DFT results

Cu2MgSiSTe3 [Cm, #8]; BEEF-vdW; directional harmonic mean hole mass ⟨1/m_h*⟩⁻¹: 0.320 m_0
Hf5ZrC3N3 [Amm2]; r²SCAN+SOC; density of states within about 0.4 eV of the Fermi energy: 0.211 states/eV per atom
Al2InTi3 [P4/mmm, #123]; DFT-HSE06; density of states within about 0.4 eV of the Fermi energy: 0.529 states/eV per atom
Al7P2As3Sb2 [R3m, #160]; DFT (LDA); calculated largest E_g near the Fermi energy: 0.386 eV; calculated energy of the lowest unoccupied state relative to the highest occupied state: 0.386 eV
InCdPSe(11-20) surface [R3m, #160], 4.2 Å thin film; vdW-DF; electron affinity (EA): 3.57 eV
Rh2O3(II)-type aluminum oxide, P substitutional on Al, on 1 of 16 sublattice sites; DFT (LDA) (remark: doubtful: it includes the strain energy of another functional's geometry); ΔE_sub: 6.19 eV
Ga3In5Te4Se4 [Pm, #6]; r²SCAN+D3(BJ); lattice parameter a: 7.052 Å; b lattice parameter: 4.070 Å; unit cell dimension c: 17.50 Å
laurionite-type SrHOI(010) surface, 8.4 Å thin film; r²SCAN+D3(BJ); electron affinity (EA): 1.39 eV
Sr4PSbCl2 [P2/m, #10]; DFT-r2SCAN (remark: doubtful); electron effective mass m*: 0.42 m_0
SrMgAl2Si2 [P-3m1]; DFT-r2SCAN; mass density: 2.980 g/cm^3; avg. NN distance r_NN: 2.759 Å; lattice parameter a: 4.503 Å; unit cell dimension c: 7.045 Å; Si–neighbour distance averaged over the 7 closest atoms: 2.776 Å; Al–neighbour distance averaged over the 7 closest atoms: 2.710 Å
Pd3AsSe [C2/m, #12]; DFT-HSE06; calculated energy band gap: 0.00 eV
Ni2ZrMg(010) surface [Amm2, #38], 5.0 Å thin film; r²SCAN+rVV10; γ_surf: 1.94 J m⁻²